First-principles data

OH-terminated amorphous SiO₂ (4.1 OH nm⁻²), C atom (in a molecule with no bond to the surface; bonded to 3 H and C) of intact adsorbed acetic acid, at a coverage of 0.69/nm² by HSE06 ΔSCF on r2SCAN+rVV10 geometries (remark: its lab check passed, but had no case like this; one small patch, and a learned potential made the glass; the surface is metastable, as it has a lower form) → C 1s binding energy (referenced to the vacuum level of the adsorbate-free surface, calibrated to one measured line) 291.19 eV